HSE06 run on GaN (gallium mononitride), Mn-B pair (MnGa–BGa), charge 0, spin 2, about C1 symmetry, nucleus: Ga with 4 N at 1.93 to 1.96 Å, 3.28 Å from the atom with the most spin (remark: the isotropic part lacks core polarization) finished: smallest-magnitude principal value of the ⁶⁹Ga hyperfine tensor = 12.5 MHz, gallium-69 hyperfine parameter along the principal axis of second-strongest coupling = 13.1 MHz, largest-magnitude principal value of the ⁶⁹Ga hyperfine tensor = 15.7 MHz